First-principles data

* monoclinic SrCaHfBiO6 (Cm, monoclinic): optPBE-vdW (remark: doubtful: it includes the strain energy of another functional's geometry) ΔH_mix relative to Ca2HfBiO6 (C2/m) and Sr2HfBiO6 (C2/m) 3.807 meV atom⁻¹